Computed values

With PBEsol, we obtain for Y2ZnSb [Amm2] a formation enthalpy of -0.77 eV atom⁻¹.
With r2SCAN, we obtain for Na3MoO3F3 [R3, no. 146] a formation enthalpy of -2.64 eV atom⁻¹.